DFT results

## metallic rhodium (Fm-3m), vacancy-mediated migration of Ti, substitutional on the Rh site, paired with V_Rh
r2SCAN results
remark: not checked against measurements
Em (3D): 1.84 eV
highest saddle-point energy for solute jumps, relative to the most stable solute–vacancy pair: 1.10 eV
binding energy of the solute–vacancy pair (positive values mean binding): -0.05 eV

## monoclinic hafnium dioxide (P21/c), O-Ti pair (O_i–Ti_Hf), energetically preferred configuration in each charge state
DD-r2SCAN results
remark: not checked against measurements
trap level Et − Ev (0/+1): 1.57 eV
d(ET − EV)/dp, +1/0 level: -39 meV/GPa
rate of change with pressure of EC − ET for the (+1/0) level: 47 meV/GPa

## gas-phase reaction Ir(iPr-amd)(C2H4)2 → Ir(iPr-amd)(C2H4) + C2H4, iPr-amd: N,N'-diisopropylacetamidinato
a collision-limit estimate on CCSD(T)//PBE0-D3(BJ) results
remark: not checked against measurements
log10 of an upper bound on the high-pressure rate constant in s⁻¹ at 200 °C: -2.6
log10 of an upper bound on the high-pressure rate constant in s⁻¹ at 300 °C: 1.3
log10 of an upper bound on the high-pressure rate constant in s⁻¹ at 400 °C: 3.9

## clean TiN (100) facet, bis(tert-butylimido)bis(dimethylamido)molybdenum adsorbed on a full inhibitor layer of trimethoxy(propyl)silane (bound by Si(nPr)(OMe)3 → SiC5H13O2* + CH3O*; 1.7 per nm²), less one molecule per cell,, in-plane cell area 1.78 nm²
r2SCAN+rVV10 results
remark: not checked against measurements
molecular ΔE_ads (negative for binding): -1.28 eV